## CdAl₄O₇ (#15)
r²SCAN results
ρ: 3.78 g/cm3
energy relative to the most stable decomposition products: 20 meV/atom
cohesion energy: 5.89 eV per atom

## Ir6Al2B (Fm-3m)
r²SCAN results
ρ: 16.60 g/cm3
energy relative to the most stable decomposition products: 87 meV/atom
cohesion energy: 6.68 eV per atom
electronic DOS g(E_F): 0.45 per eV per atom

## MgV₂O₅ (#63)
r2SCAN+rVV10 results
ρ: 3.43 g/cm3
energy relative to the most stable decomposition products: 54 meV/atom
cohesion energy: 6.00 eV per atom

## TmAgS2 (I41md)
r2SCANh results
ρ: 6.66 g/cm3
energy relative to the most stable decomposition products: 16 meV/atom